Ac2FePuO8 in P-1 by r²SCAN+U => calculated minimum direct energy gap 1.40 eV, calculated electronic band gap E_g with SOC included 1.10 eV